{"formula": "Mo(110) (clean) vs. a-SiO₂ (4.1 OH nm⁻²)", "case": "initial uptake of bis(ethylbenzene)molybdenum after the inhibitor 3-hexyne (100 Pa; a full layer wherever it stays), at 10 Pa precursor", "xc": "transition-state theory on rev-vdW-DF2//r2SCAN+rVV10 (no better than guessing on published processes)", "remark": "this method missed its lab check on sticking probabilities; first steps on ideal surfaces, not a film's selectivity; one patch of a glass that a learned potential made; the limits are for a further step that takes 1 s or no time; the slab has a lower form; this approach missed its lab check on selectivity; uptake on Mo(110) is rough; uptake on SiO2 is rough", "lower limit of log_10[R_uptake(Mo(110))/R_uptake(SiO₂)] at 150 °C": -14.5, "lower limit of log_10[R_uptake(Mo(110))/R_uptake(SiO₂)] at 250 °C": -11.8, "lower limit of log_10[R_uptake(Mo(110))/R_uptake(SiO₂)] at 350 °C": -10.0, "upper limit of the common logarithm of the uptake rate on Mo(110) divided by that on SiO₂, 150 °C": -12.2, "upper limit of the common logarithm of the uptake rate on Mo(110) divided by that on SiO₂, 250 °C": -7.3, "upper limit of the common logarithm of the uptake rate on Mo(110) divided by that on SiO₂, 350 °C": -3.9}